{"formula": "beta-Si3N4", "case": "complex formed by a substitutional C impurity at the N site and a substitutional P impurity at the Si site, charge -1, spin 1/2, on the N site with 3 Si at a mean 1.74 Å, about Cs symmetry, nucleus: N with 2 Si at 1.68 to 1.71 Å and 1 P at 1.82 Å, 1.82 Å from the atom with the most spin, mean of 2 alike", "xc": "PBEsol on HSE06 geometries", "remark": "this charge is never the stable one", "a_iso(¹⁴N) [MHz]": 87.0, "dipolar hyperfine coupling T of ¹⁴N (A∥ = A_iso + 2T) [MHz]": 5.27, "¹⁴N nuclear quadrupole coupling constant [MHz]": -2.38, "site spin magnetisation (Voronoi-cell integration) [electrons]": 0.145}